First-principles data

1. PdNiSn2 in P21/m, monoclinic: DFT-PBEsol DOS within ~0.2 eV of EF 0.353 states/eV per atom
2. PbCd5Se6 in P3m1, trigonal: HSE06@PBE calculated Eg^dir 1.518 eV
3. ordered PdGe0.25Si0.75 in Pm, monoclinic, +2% uniaxial deformation along [100]: DFT-PBE unit cell dimension a 5.801 Å, b 3.424 Å, c-axis lattice parameter 6.240 Å, D_calc 7.805 g/cm^3, mean NN distance 2.480 Å, shortest bond length from Ge to its first coordination sphere 2.547 Å
4. ordered W0.5Mo0.5Se2, 2D slab: DFT-PBE calculated Eg^dir 1.457 eV
5. ordered Mg0.2Zn0.8O in R-3m, rhombohedral: SevenNet-l3i5 (machine-learned potential) (remark: without LO-TO splitting) highest Γ-point phonon frequency 549 cm^-1
6. ZnSiN2 in P21/c, monoclinic: DFT-PBE electron effective mass 0.32 m_e
7. WSnS3Se in P3m1, trigonal, +2% biaxial strain in (0001), no Poisson relaxation: PBE+D3(BJ) calculated E_gap 0.00 eV
8. Hf3SSe4Te in P3m1, trigonal: DFT-r2SCAN (remark: doubtful: it includes the strain energy of another functional's geometry) ΔEf -1.47 eV per atom
9. PtPdNi2Ge4 in Pm, monoclinic, +2% biaxial strain parallel to (001): PET-OMat-S (machine-learned potential) atomic volume 15.6 A^3/atom
10. In2Al3P2As3 in R3m, at 4 GPa: r2SCAN+D4 calculated Eg^dir 1.636 eV
11. SnSi3O8 in C2: SevenNet-0 (machine-learned potential) lowest ω_opt(Γ) (< 0 if imaginary) 67.29 cm^-1
12. InB3O6 in C2, monoclinic: LAK hole effective mass (harmonic mean over directions) 2.646 m_e
13. ordered Na0.75Li0.25S in P-3m1, trigonal, -1.2% biaxial strain parallel to (0001): DFT-PBEsol electron effective mass 0.56 m_e
14. bcc Sb: CHGNet 0.3.0 (machine-learned potential) single-crystal elastic constant C11 25.64 GPa, single-crystal elastic constant C12 34.96 GPa, single-crystal elastic constant C44 -7.93 GPa
15. Tl6SeO6 in R-3, rhombohedral, using the Tl6TeO6 cell parameters: HSE06@PBE calculated Eg^dir 2.316 eV
16. 4H-SiC in P63mc, hexagonal, -1.2% biaxial strain parallel to (0001): WC total energy per atom referenced to zero strain 6.400 meV/atom, mean biaxial stress (tension positive) -7.563 GPa